Computed values

According to r2SCAN, the O atom (of those within 4 Å) whose 1s level changes most at an O vacancy (charge 0) in InGaZnO₄ (amorphous, low density, 5.53 g/cm³) (remark: such values missed their lab check; a learned potential made the glass; some sites may ionize in a larger cell; some sites include a lasting rearrangement of the glass) has a site-averaged magnitude of C_Q for ¹⁷O coordinated to 1 In and 2 Ga (4 sites) of 5.35 MHz and a size of the quadrupole coupling C_Q of ¹⁷O (mean over the 7 sites where it's bonded to 1 In, 1 Ga and 1 Zn) of 4.30 MHz.